Relaxed structures from a DFT study of a Ga vacancy near the interface of pseudomorphic Al0.5Ga0.5N on GaN(0001)

They can include metastable forms and reference structures, such as a clean host or a free molecule. Learned potentials proposed many of the starting structures, and made any amorphous part.

A periodic cell (Al80Ga239N320, charge +2, net moment 1 μB), relaxed in HSE06:
639
Lattice="12.7344 11.0283 0 -12.7344 11.0283 0 0 0 25.6158" pbc="T T T"
N 0.009 1.838 0.739
N -4.773 4.59 0.683
N -1.583 4.59 0.734
N 1.598 4.591 0.697
N 4.784 4.592 0.74
N -6.366 7.35 0.681
N -3.177 7.348 0.726
N 0.006 7.344 0.69
N 3.192 7.346 0.742
N 6.367 7.344 0.694
N -11.136 10.114 0.734
N -7.958 10.11 0.687
N -4.769 10.107 0.725
N -1.587 10.103 0.68
N 1.602 10.104 0.732
N 4.778 10.1 0.692
N 7.962 10.104 0.735
N 11.144 10.107 0.687
N -9.547 12.867 0.694
N -6.36 12.863 0.731
N -3.179 12.862 0.68
N 0.01 12.864 0.724
N 3.188 12.861 0.683
N 6.373 12.863 0.73
N 9.552 12.861 0.688
N -4.77 15.621 0.687
N -1.582 15.624 0.725
N 1.596 15.622 0.68
N 4.782 15.623 0.726
N -3.18 18.379 0.733
N 0.003 18.381 0.683
N 3.189 18.383 0.727
Ga -3.185 3.669 1.335
Ga 3.186 3.672 1.343
Ga -4.778 6.427 1.33
Ga -1.584 6.431 1.346
Ga 1.592 6.426 1.345
Ga -9.542 9.192 1.348
Ga -6.368 9.184 1.329
Ga -3.173 9.188 1.34
Ga 0 9.184 1.331
Ga 6.366 9.181 1.342
Ga 9.56 9.191 1.35
Ga -7.959 11.943 1.339
Ga -4.761 11.944 1.34
Ga -1.587 11.94 1.325
Ga 1.604 11.946 1.344
Ga 4.775 11.94 1.334
Ga 7.967 11.946 1.349
Ga 11.142 11.943 1.337
Ga -6.351 14.701 1.341
Ga -3.177 14.698 1.326
Ga 0.014 14.704 1.34
Ga 3.185 14.699 1.33
Ga 6.376 14.704 1.345
Ga -4.776 17.456 1.339
Ga -1.58 17.463 1.344
Ga 1.592 17.458 1.33
Ga 4.784 17.462 1.344
Ga 0 20.216 1.335
Ga 0.011 3.677 1.357
Ga 4.786 6.43 1.357
Ga 3.193 9.186 1.355
Ga -11.131 11.951 1.356
N -3.178 3.669 3.301
N 0.019 3.678 3.324
N 3.201 3.679 3.324
N -4.774 6.427 3.294
N -1.584 6.427 3.307
N 1.6 6.424 3.322
N 4.784 6.415 3.332
N -9.543 9.194 3.309
N -6.365 9.188 3.294
N -3.173 9.184 3.299
N 0.007 9.182 3.297
N 3.194 9.173 3.323
N 6.369 9.17 3.316
N 9.557 9.187 3.312
N -4.76 11.941 3.301
N -1.579 11.939 3.288
N 1.605 11.938 3.304
N 4.781 11.935 3.3
N 7.965 11.938 3.311
N 11.149 11.945 3.304
N -11.124 11.957 3.324
N -7.955 11.952 3.314
N -6.344 14.695 3.307
N -3.169 14.699 3.293
N 0.015 14.701 3.299
N 3.19 14.698 3.294
N 6.375 14.699 3.305
N -4.776 17.454 3.315
N -1.582 17.463 3.305
N 1.596 17.46 3.295
N 4.781 17.46 3.303
N 0.007 20.222 3.302
Ga 0.005 1.835 3.937
Ga -4.77 4.591 3.931
Ga -1.588 4.59 3.932
Ga 4.809 4.574 3.929
Ga -6.363 7.349 3.928
Ga -3.182 7.346 3.924
Ga 0.001 7.349 3.932
Ga 3.193 7.338 3.948
Ga -11.135 10.112 3.935
Ga -7.951 10.107 3.931
Ga -4.766 10.098 3.919
Ga -1.584 10.104 3.925
Ga 1.597 10.101 3.929
Ga 4.782 10.104 3.939
Ga 7.961 10.1 3.936
Ga 11.149 10.107 3.935
Ga -6.347 12.857 3.921
Ga -3.164 12.858 3.918
Ga 0.013 12.861 3.921
Ga 3.193 12.863 3.93
Ga 6.371 12.861 3.93
Ga 9.555 12.861 3.935
Ga -4.754 15.612 3.925
Ga -1.574 15.621 3.919
Ga 1.604 15.623 3.928
Ga 4.781 15.62 3.926
Ga -3.176 18.376 3.929
Ga 0.01 18.383 3.93
Ga 3.189 18.38 3.927
Ga 1.608 4.591 3.953
Ga 6.367 7.338 3.952
Ga -9.539 12.875 3.952
N 0.01 1.838 5.904
N 4.859 4.545 5.936
N -4.769 4.59 5.892
N -1.579 4.587 5.898
N 1.634 4.588 5.946
N -3.181 7.343 5.887
N 0.001 7.345 5.895
N 3.208 7.312 5.943
N 6.342 7.308 5.949
N -6.364 7.353 5.889
N -11.131 10.131 5.903
N -7.951 10.122 5.896
N -4.764 10.095 5.88
N -1.583 10.101 5.886
N 1.604 10.092 5.896
N 4.781 10.093 5.903
N 7.949 10.085 5.904
N 11.143 10.106 5.898
N -9.528 12.911 5.95
N -6.334 12.851 5.896
N -3.158 12.856 5.877
N 0.018 12.861 5.885
N 3.195 12.86 5.892
N 6.371 12.857 5.893
N 9.552 12.855 5.898
N -4.742 15.605 5.897
N -1.567 15.624 5.881
N 1.607 15.626 5.889
N 4.783 15.622 5.889
N -3.185 18.369 5.895
N 0.008 18.389 5.893
N 3.189 18.39 5.891
Ga -3.182 3.667 6.522
Ga 0.009 3.67 6.527
Ga 3.253 3.722 6.542
Ga 4.77 6.349 6.539
Ga -4.776 6.428 6.519
Ga -1.598 6.427 6.522
Ga 1.577 6.438 6.534
Ga -9.543 9.197 6.522
Ga -6.359 9.188 6.515
Ga -3.175 9.179 6.517
Ga 0.003 9.187 6.52
Ga 3.192 9.178 6.526
Ga 6.36 9.165 6.535
Ga 9.553 9.181 6.524
Ga -4.735 11.923 6.505
Ga -1.568 11.938 6.512
Ga 1.606 11.94 6.518
Ga 4.782 11.939 6.524
Ga 7.957 11.932 6.524
Ga 11.146 11.943 6.526
Ga -11.128 11.967 6.536
Ga -7.936 11.952 6.517
Ga -3.136 14.687 6.505
Ga 0.022 14.701 6.516
Ga 3.194 14.702 6.52
Ga 6.371 14.698 6.521
Ga -4.764 17.442 6.517
Ga -1.579 17.46 6.515
Ga 1.601 17.465 6.52
Ga 4.778 17.461 6.519
Ga 0.01 20.227 6.523
Ga -6.279 14.655 6.566
N -3.185 3.662 8.482
N 0.024 3.682 8.491
N -4.785 6.431 8.478
N -1.611 6.427 8.484
N 1.54 6.457 8.491
N 6.327 9.088 8.499
N -9.535 9.226 8.484
N -6.366 9.204 8.474
N -3.182 9.187 8.479
N -0.004 9.195 8.48
N 3.19 9.154 8.49
N 9.539 9.162 8.486
N -4.74 11.94 8.463
N -1.568 11.942 8.47
N 1.605 11.937 8.48
N 4.78 11.921 8.484
N 7.95 11.911 8.487
N 11.154 11.946 8.486
N -11.08 12.035 8.502
N -7.909 12.026 8.475
N -3.151 14.687 8.46
N 0.013 14.705 8.477
N 3.19 14.7 8.479
N 6.366 14.694 8.482
N -4.812 17.382 8.475
N -1.59 17.463 8.477
N 1.597 17.474 8.479
N 4.772 17.467 8.48
N 0.017 20.246 8.482
N 3.396 3.97 8.68
N 4.625 6.098 8.682
Ga -6.286 12.953 9.033
Ga -4.803 15.513 9.031
Ga 0.004 1.843 9.13
Ga -4.78 4.592 9.113
Ga -1.61 4.593 9.121
Ga -6.373 7.358 9.111
Ga -3.203 7.351 9.117
Ga -0.054 7.377 9.126
Ga -11.124 10.144 9.117
Ga -7.936 10.14 9.109
Ga -4.772 10.107 9.111
Ga -1.595 10.114 9.112
Ga 1.583 10.11 9.119
Ga 4.773 10.092 9.127
Ga 7.941 10.069 9.118
Ga 11.138 10.103 9.114
Ga 9.545 12.85 9.115
Ga -3.149 12.855 9.097
Ga 0.014 12.867 9.112
Ga 3.193 12.864 9.114
Ga 6.365 12.856 9.118
Ga -1.576 15.625 9.109
Ga 1.603 15.631 9.111
Ga 4.776 15.625 9.115
Ga -3.192 18.347 9.112
Ga 0.008 18.395 9.109
Ga 3.187 18.398 9.113
Ga 1.524 4.671 9.163
Ga 6.375 7.258 9.161
Ga 3.079 7.364 9.165
Ga -9.468 12.911 9.162
N 4.363 4.83 9.287
N 4.604 4.691 10.689
N -6.382 12.895 11.004
N -4.802 15.622 10.998
N -0.012 1.843 11.082
N -4.785 4.599 11.069
N -1.617 4.599 11.077
N 1.538 4.625 11.087
N 6.351 7.342 11.078
N -6.375 7.364 11.066
N -3.204 7.359 11.075
N -0.03 7.368 11.077
N 3.125 7.378 11.092
N -11.148 10.124 11.071
N -7.959 10.133 11.06
N -4.789 10.121 11.067
N -1.603 10.12 11.067
N 1.573 10.118 11.076
N 4.766 10.108 11.077
N 7.943 10.097 11.073
N 11.134 10.108 11.068
N -9.551 12.889 11.079
N -3.184 12.873 11.051
N -0.008 12.873 11.07
N 3.182 12.87 11.07
N 6.359 12.863 11.076
N 9.543 12.863 11.07
N -1.604 15.628 11.066
N 1.589 15.632 11.067
N 4.767 15.627 11.074
N -3.202 18.369 11.065
N -0.004 18.389 11.064
N 3.177 18.393 11.071
Ga -6.35 14.698 11.613
Ga -3.208 3.672 11.718
Ga -0.046 3.675 11.723
Ga 3.102 3.683 11.674
Ga -4.793 6.435 11.716
Ga -1.62 6.44 11.713
Ga 1.537 6.458 11.749
Ga 4.73 6.496 11.661
Ga -9.551 9.202 11.7
Ga -6.376 9.195 11.711
Ga -3.193 9.2 11.704
Ga -0.022 9.205 11.724
Ga 3.162 9.227 11.723
Ga 6.355 9.199 11.722
Ga 9.544 9.186 11.701
Ga 7.951 11.944 11.704
Ga 11.126 11.942 11.718
Ga -11.158 11.951 11.71
Ga -7.956 11.956 11.704
Ga -4.773 11.958 11.68
Ga -1.596 11.953 11.712
Ga 1.586 11.962 11.706
Ga 4.767 11.953 11.719
Ga -3.189 14.703 11.69
Ga -0.002 14.713 11.7
Ga 3.176 14.709 11.714
Ga 6.359 14.707 11.705
Ga -4.781 17.451 11.703
Ga -1.592 17.467 11.698
Ga 1.586 17.468 11.711
Ga 4.769 17.468 11.702
Ga -0.007 20.222 11.712
N 3.15 3.682 13.624
N 4.785 6.44 13.597
N -9.525 9.218 13.65
N -4.762 11.983 13.63
N -6.38 14.749 13.559
N -1.57 17.484 13.648
N -3.224 3.659 13.681
N 0.017 3.698 13.663
N -4.816 6.42 13.68
N 1.542 6.426 13.693
N -1.576 6.456 13.662
N -6.406 9.182 13.674
N -3.165 9.218 13.655
N -0.042 9.181 13.684
N 3.203 9.213 13.664
N 6.325 9.169 13.677
N 9.572 9.207 13.651
N -7.993 11.943 13.658
N -1.633 11.939 13.675
N 4.738 11.931 13.682
N 11.104 11.931 13.68
N -11.118 11.976 13.653
N 1.614 11.97 13.657
N 7.981 11.962 13.655
N -3.235 14.696 13.652
N 0.02 14.728 13.652
N 3.145 14.691 13.679
N 6.389 14.724 13.657
N -4.817 17.443 13.656
N 1.555 17.451 13.676
N 4.798 17.485 13.654
N -0.035 20.208 13.675
Al 6.354 7.349 14.245
Al -9.558 12.874 14.247
Al -4.795 15.628 14.235
Ga -0.01 1.84 14.284
Al -4.788 4.598 14.267
Ga -1.607 4.602 14.288
Al 1.572 4.604 14.262
Ga 4.759 4.607 14.267
Al -6.378 7.357 14.264
Ga -3.197 7.362 14.282
Al -0.024 7.363 14.278
Ga 3.17 7.361 14.276
Ga -11.146 10.115 14.278
Al -7.967 10.115 14.259
Ga -4.785 10.122 14.271
Al -1.606 10.118 14.267
Ga 1.58 10.121 14.288
Al 4.766 10.115 14.27
Ga 7.955 10.11 14.28
Al 11.134 10.109 14.264
Ga -6.378 12.883 14.252
Al -3.196 12.874 14.251
Ga -0.006 12.875 14.278
Al 3.175 12.871 14.267
Ga 6.363 12.871 14.281
Al 9.539 12.866 14.267
Ga -1.6 15.63 14.269
Al 1.583 15.629 14.262
Ga 4.77 15.629 14.278
Ga -3.188 18.383 14.273
Al -0.007 18.384 14.261
Ga 3.18 18.388 14.276
N 6.32 7.329 16.137
N -9.589 12.86 16.139
N -3.226 12.854 16.144
N -4.827 15.603 16.128
N 0.022 1.857 16.235
N -4.814 4.58 16.16
N -1.571 4.615 16.239
N 1.556 4.577 16.151
N 4.796 4.616 16.211
N -6.407 7.341 16.157
N -0.041 7.338 16.166
N -3.164 7.375 16.236
N 3.208 7.369 16.225
N -11.119 10.132 16.23
N -7.998 10.102 16.151
N -4.755 10.137 16.226
N -1.632 10.097 16.159
N 1.613 10.129 16.238
N 4.737 10.092 16.16
N 7.98 10.124 16.232
N 11.103 10.091 16.157
N 9.512 12.848 16.16
N -6.347 12.899 16.205
N 0.021 12.887 16.232
N 3.145 12.85 16.16
N 6.39 12.884 16.235
N -1.575 15.642 16.224
N 1.552 15.609 16.156
N 4.798 15.644 16.234
N -3.167 18.396 16.226
N -0.04 18.365 16.155
N 3.206 18.404 16.231
Ga -3.202 3.672 16.81
Al -0.002 3.682 16.803
Ga 3.167 3.675 16.807
Ga -4.793 6.432 16.808
Al -1.597 6.441 16.807
Ga 1.575 6.431 16.806
Al 4.773 6.439 16.8
Al -9.551 9.199 16.799
Ga -6.383 9.192 16.803
Al -3.187 9.2 16.801
Ga -0.019 9.191 16.812
Al 3.183 9.197 16.803
Ga 6.351 9.183 16.803
Al 9.549 9.193 16.801
Ga -1.61 11.949 16.803
Ga 4.76 11.945 16.809
Ga 11.126 11.942 16.809
Al -11.142 11.956 16.797
Ga -7.974 11.951 16.796
Al -4.778 11.96 16.791
Al 1.591 11.955 16.804
Al 7.957 11.951 16.803
Al -6.371 14.713 16.796
Ga -3.205 14.703 16.795
Al -0.002 14.712 16.798
Ga 3.168 14.703 16.806
Al 6.366 14.71 16.803
Ga -4.796 17.455 16.794
Al -1.594 17.467 16.797
Ga 1.577 17.461 16.804
Al 4.774 17.469 16.8
Ga -0.015 20.216 16.805
N 0.032 3.699 18.695
N -1.563 6.455 18.698
N 4.805 6.452 18.69
N -9.52 9.215 18.691
N -3.156 9.214 18.693
N 3.214 9.209 18.694
N 9.581 9.21 18.693
N -11.109 11.972 18.69
N -4.749 11.974 18.684
N 1.621 11.969 18.696
N 7.989 11.966 18.696
N -6.34 14.728 18.686
N 0.028 14.727 18.691
N 6.397 14.725 18.696
N -1.563 17.483 18.69
N 4.805 17.484 18.693
N -3.219 3.658 18.766
N 3.15 3.662 18.759
N -4.811 6.417 18.764
N 1.557 6.416 18.762
N -6.403 9.177 18.759
N -0.036 9.175 18.766
N 6.332 9.169 18.76
N -7.994 11.936 18.753
N -1.63 11.933 18.76
N 4.74 11.929 18.765
N 11.108 11.93 18.765
N -3.224 14.69 18.753
N 3.148 14.688 18.763
N -4.814 17.443 18.752
N 1.556 17.446 18.761
N -0.034 20.203 18.762
Ga 0.006 1.845 19.336
Al -4.785 4.593 19.336
Ga -1.587 4.601 19.338
Al 1.582 4.594 19.337
Ga 4.78 4.602 19.339
Al 6.357 7.348 19.334
Al -6.377 7.352 19.333
Ga -3.181 7.36 19.337
Al -0.01 7.351 19.336
Ga 3.188 7.358 19.338
Ga -11.137 10.117 19.334
Al -7.968 10.11 19.331
Ga -4.772 10.119 19.332
Al -1.603 10.11 19.334
Ga 1.597 10.116 19.337
Al 4.766 10.105 19.335
Ga 7.963 10.113 19.336
Al 11.133 10.107 19.335
Al -9.559 12.866 19.334
Ga -6.363 12.875 19.334
Al -3.195 12.867 19.329
Ga 0.004 12.874 19.334
Al 3.175 12.865 19.335
Ga 6.372 12.872 19.337
Al 9.541 12.863 19.337
Al -4.786 15.622 19.332
Ga -1.589 15.631 19.331
Al 1.582 15.623 19.332
Ga 4.78 15.631 19.335
Ga -3.18 18.385 19.332
Al -0.009 18.379 19.332
Ga 3.188 18.389 19.334
N -4.811 4.575 21.228
N 1.557 4.575 21.229
N -6.403 7.335 21.226
N -0.034 7.331 21.229
N 6.33 7.33 21.227
N -7.995 10.093 21.224
N -1.627 10.09 21.226
N 4.74 10.087 21.228
N 11.106 10.089 21.228
N -9.586 12.848 21.227
N -3.221 12.848 21.222
N 3.149 12.846 21.227
N 9.515 12.845 21.229
N -4.813 15.604 21.224
N 1.556 15.605 21.224
N -0.037 18.362 21.225
N 0.03 1.856 21.298
N -1.561 4.612 21.299
N 4.805 4.613 21.298
N -3.154 7.37 21.297
N 3.214 7.368 21.299
N -11.113 10.13 21.296
N -4.747 10.13 21.293
N 1.623 10.126 21.298
N 7.987 10.125 21.297
N -6.339 12.886 21.294
N 0.029 12.884 21.294
N 6.397 12.883 21.298
N -1.564 15.642 21.292
N 4.805 15.642 21.296
N -3.156 18.397 21.294
N 3.213 18.401 21.295
Ga -3.194 3.67 21.866
Al 0.005 3.679 21.87
Ga 3.173 3.671 21.869
Ga -4.787 6.428 21.864
Al -1.587 6.436 21.868
Ga 1.582 6.427 21.869
Al 4.78 6.436 21.871
Al -9.546 9.195 21.865
Ga -6.379 9.187 21.863
Al -3.179 9.194 21.864
Ga -0.01 9.184 21.865
Al 3.189 9.192 21.869
Ga 6.356 9.183 21.867
Al 9.555 9.193 21.867
Ga -7.97 11.943 21.866
Ga -1.603 11.943 21.861
Ga 4.765 11.94 21.866
Al 7.964 11.949 21.868
Ga 11.132 11.942 21.867
Al -11.138 11.952 21.869
Al -4.771 11.952 21.864
Al 1.597 11.95 21.865
Al -6.362 14.708 21.868
Ga -3.195 14.7 21.862
Al 0.005 14.708 21.863
Ga 3.173 14.699 21.863
Al 6.372 14.707 21.866
Ga -4.787 17.456 21.866
Al -1.588 17.465 21.864
Ga 1.581 17.457 21.862
Al 4.78 17.466 21.864
Ga -0.01 20.214 21.865
N -3.215 3.655 23.827
N 0.039 3.696 23.768
N 3.153 3.656 23.831
N -4.808 6.412 23.824
N 1.562 6.411 23.831
N -1.553 6.451 23.765
N 4.812 6.451 23.769
N -9.514 9.213 23.763
N -6.401 9.171 23.823
N -3.147 9.209 23.76
N -0.03 9.168 23.826
N 3.222 9.206 23.767
N 6.335 9.167 23.829
N 9.587 9.209 23.765
N -7.992 11.929 23.827
N -1.623 11.927 23.821
N 4.744 11.923 23.827
N 11.112 11.928 23.828
N -11.104 11.969 23.767
N -4.739 11.968 23.761
N 1.63 11.964 23.762
N 7.996 11.964 23.765
N -6.33 14.724 23.766
N -3.215 14.685 23.823
N 0.037 14.724 23.759
N 3.152 14.683 23.823
N 6.404 14.722 23.762
N -4.808 17.441 23.827
N 1.56 17.442 23.823
N -1.556 17.483 23.762
N 4.811 17.482 23.761
N -0.031 20.2 23.826
Ga 0.008 1.841 24.395
Al -4.777 4.591 24.398
Ga -1.584 4.596 24.392
Al 1.591 4.592 24.406
Ga 4.783 4.597 24.395
Al -6.369 7.349 24.395
Al 0 7.347 24.402
Al 6.366 7.348 24.404
Ga -3.177 7.353 24.387
Ga 3.191 7.353 24.397
Ga -11.135 10.113 24.392
Al -7.961 10.108 24.399
Ga -4.768 10.111 24.385
Al -1.593 10.105 24.394
Ga 1.6 10.11 24.39
Al 4.774 10.104 24.403
Ga 7.965 10.11 24.393
Al 11.141 10.107 24.4
Al -9.552 12.864 24.404
Ga -6.36 12.867 24.389
Al -3.184 12.863 24.394
Ga 0.009 12.868 24.385
Al 3.183 12.862 24.397
Ga 6.374 12.867 24.39
Al 9.549 12.862 24.401
Al -4.775 15.621 24.398
Ga -1.582 15.626 24.386
Al 1.592 15.621 24.395
Ga 4.783 15.626 24.387
Ga -3.176 18.383 24.391
Al -0.001 18.379 24.397
Ga 3.191 18.384 24.387
